Computed values

Q: What does r2SCAN give for the (0001) surface of CoPd3Ge2 [P-62m]?
A: The surface energy is 1.30 J/m2.

Q: What does r2SCAN give for the (0001) facet of GeSe2S [P3_221, trigonal]?
A: The surface energy is 0.20 J/m2.

Q: What does r2SCAN give for the (101) facet of Ca6Mg3Al [P2_1/m, monoclinic]?
A: The surface energy is 0.65 J/m2.

Task: estimate the r2SCAN result for the (101) facet of Be3Zn3P4 [Pmm2, orthorhombic].
Answer: surface energy 0.61 J/m2

Task: estimate the r2SCAN result for the (211) facet of Heusler Rh2MnGe [Fm-3m, cubic].
Answer: surface energy 1.77 J/m2

Q: What does r2SCAN give for the (110) facet of MgPo [Fm-3m, cubic] (remark: perhaps lowered by a distortion)?
A: The surface energy is 0.32 J/m2.

Q: What does r2SCAN give for the (0001) facet of Ti6CrFe5N2 [R-3m, rhombohedral]?
A: The surface energy is 2.25 J/m2.

Task: estimate the r2SCAN result for the (221) facet of Co4IrGa8 [P4/mmm, tetragonal].
Answer: surface energy 1.43 J/m2

Task: estimate the r2SCAN+rVV10 result for the (10-1) surface of Tl2Re3Cl18 [P1] (remark: may be polar).
Answer: surface energy 0.16 J/m2

Task: estimate the r2SCAN+U result for the (10-10) facet of FeIn2AlO6 [P-6m2, hexagonal].
Answer: surface energy 1.21 J/m2

Q: What does r2SCAN+rVV10 give for the (112) surface of InSn3Sb [Imma]?
A: The surface energy is 0.64 J/m2.

Task: estimate the r2SCAN result for the (11-22) facet of NbN [P-62m, hexagonal].
Answer: surface energy 2.54 J/m2